DFT results

formula & system & theory & remark & log10 of net reaction events per site per second at 150 °C, disregarding competing reactions & log10 of net reaction events per site per second at 250 °C, disregarding competing reactions & log10 of net reaction events per site per second at 350 °C, disregarding competing reactions & log10 of net reaction events per site per second at 450 °C, disregarding competing reactions \\
\hline
amorphous HfO2 with 6.7 OH per 100 Å² of surface & reaction InCp → In* + C5H5* (InCp = (cyclopentadienyl)indium), at a gas pressure of 10 Pa, in a 1.19 nm² simulation cell & transition-state theory on HSE06-D3(BJ)//r²SCAN+rVV10 & r2SCAN+rVV10 missed its lab check on sticking probabilities; one patch of a glass that a learned potential made; the product can fall back, so it assumes a further step that takes 1 s; with estimated vibrations & -6.2 & -7.5 & -8.4 & -9.0 \\